When AlInO3 (R3c) is calculated with r2SCAN+D3(BJ) (remark: doubtful: it includes the strain energy of another functional's geometry), the ΔH_mix relative to In₂O₃ (R3̄c) and Al₂O₃ (R3̄c) is 44.44 meV atom⁻¹.
When Al₃InO₆ (R3, rhombohedral) is calculated with r²SCAN (remark: doubtful: it includes the strain energy of another functional's geometry), the ΔH_mix relative to In₂O₃ (R3̄c) and Al₂O₃ (R3̄c) is 58.90 meV atom⁻¹.
We ran RPBE on AlIn3O6 (R3) (remark: doubtful: it includes the strain energy of another functional's geometry) and found that its ΔH_mix relative to In₂O₃ (R3̄c) and Al₂O₃ (R3̄c) is 44.75 meV atom⁻¹.